Calculated properties

1. W3MoO12 (P4), neutral O vacancy (site 3 of 6), 32-atom cell, from the pure elements: PBEsol formation energy E_f 2.65 eV
2. GeBiSbSe4 (R3m), neutral Sb vacancy, 28-atom cell, from the pure elements: r2SCAN+rVV10 (remark: doubtful: it includes the strain energy of another functional's geometry) formation energy E_f 1.43 eV
3. BiSnSbS₄, neutral Sb monovacancy in a sheet, relative to the pure elements, supercell of 28 atoms: r²SCAN (remark: doubtful) formation energy E_f 1.06 eV
4. NbTi₂CN₂ (P3m1), neutral Nb monovacancy, relative to the pure elements, supercell of 24 atoms: PBE formation energy E_f 3.20 eV